Simulation summary

We ran PBEsol on HSE06 geometries on Zn on Si's site next to interstitial Cr in diamond cubic Si [Fd-3m] (charge 0, spin 2, about Cs symmetry, nucleus: Si with 3 Si at 2.34 to 2.38 Å, 1 Zn at 2.43 Å and 1 Cr at 2.70 Å, 2.7 Å from the atom with the most spin) (remark: the isotropic part lacks core polarization) and found that its A_iso(²⁹Si) is 2.15 MHz and its axial spin-dipolar term b of the ²⁹Si A-tensor (A∥ = a_iso + 2b) is -2.62 MHz.

We ran PBEsol on gadolinium-doped HfO₂ in the polar Pca2_1 phase, Gd on 12.5% of cation sites with compensating V_O on 3.12% of O sites (clamped to the polar phase's (111) plane at -2% biaxial strain, in its own lowest orientation, one quasi-random Hf28Gd4O62 cell) (remark: not checked against measurements; 4f levels left out) and found that its calculated bandgap (counting any defect levels) is 3.84 eV.